| Formula | Space group | Case | Functional | Remark | Formation energy [eV per atom] | measured |
|---|---|---|---|---|---|---|
| Mg5ZnSe6 | R3, rhombohedral | - | PET-MAD-S 1.6 (machine-learned potential) | - | -1.37 | - |
| BaSrZr2O6 | Pmm2, orthorhombic | - | RPBE | - | -3.10 | - |
| IrPt2NiSi4 | Pm | - | PBEsol | - | -0.72 | - |
| Ag2PbSi | P63/mmc, hexagonal | - | PBEsol | - | 0.53 | - |
| delta′-NbN | P63/mmc | started as NiAs type | PBE | - | -1.01 | NbN (phase not stated): formation enthalpy -59 kcal/mol (298 K) |
| PdAuGe2 | Pmn21 | - | r²SCAN | doubtful: it includes the strain energy of another functional's geometry | -0.12 | - |
| GaInB2N4 | Cm, monoclinic | - | SevenNet-0 (machine-learned potential) | - | -0.21 | - |
| Sr2TiTaO6 | I4/m, tetragonal | - | PBE | doubtful | -3.11 | - |
| PbHfO3 | I4/m | - | PBE | doubtful: it includes the strain energy of another functional's geometry | -2.48 | - |
| Al7As2Sb5 | R3m | - | PET-MAD-S 1.6 (machine-learned potential) | - | -0.33 | - |
| BaPtSb | P-6m2, hexagonal | - | PBEsol | - | -0.93 | - |
| ScAl3O6 | R3, rhombohedral | - | PBEsol | - | -3.23 | - |
| Cu2InAlS4 | P-3m1, trigonal | - | SevenNet-l3i5 (machine-learned potential) | - | -0.52 | - |
| InGaAlP3 | P3m1, trigonal | - | PBE | - | -0.40 | - |
| cubic BaPbO3 | Pm-3m | - | SCAN | doubtful: it includes the strain energy of another functional's geometry | -1.91 | - |
| BaSrHf2O6 | P4/mmm | - | PBE | - | -3.39 | - |